Computed values

According to HSE06@PBE, a neutral sulfur monovacancy (next to 1 Cd and 3 Mg) in MgCdHgS3 (space group P3m1, No. 156) (calculated in a cell of 24 atoms) has a calculated largest energy gap near the Fermi level of 1.680 eV and a calculated occupied-unoccupied gap of 1.680 eV. At the DFT (LDA) level, a neutral Zn vacancy in Mg3ZnO4 (space group R-3m) (32-atom cell) shows a calculated largest energy gap near the Fermi level of 3.653 eV and a calculated occupied-unoccupied gap of 0.000 eV.